Computed values

## PdAg2Cu3Sn2 [Pm], -0.8% [100] uniaxial strain
PET-MAD-S 1.6 (machine-learned potential) results
E_strained − E_unstrained: 0.226 meV per atom
stress along the uniaxial loading direction (positive for tension): -0.577 GPa

## CdF2, two-dimensional crystal, uniaxial strain εxx = +3.2%, x ∥ shortest lattice vector
GGA-PBE results
E_strained − E_unstrained: 3.604 meV per atom
σ2D (uniaxial, tensile positive): 1.118 N/m

## ordered In0.25Al0.75N [Cm], +0.5% [001] uniaxial strain
GGA-PBEsol results
E_strained − E_unstrained: 0.210 meV per atom
stress along the uniaxial loading direction (positive for tension): 1.258 GPa

## zinc-blende ZnS [F-43m], under biaxial strain of -1.2% in the (001) plane
Stillinger-Weber (force field) results
E_strained − E_unstrained: 1.698 meV per atom
avg. in-plane stress (+ = tension): -1.216 GPa